Simulation summary

Q: What does SevenNet-0 (machine-learned potential) give for W$_{2}$TaMo$_{3}$ (space group P2/m) (remark: without LO-TO splitting)?
A: The highest optical phonon frequency at Γ is 172 cm⁻¹.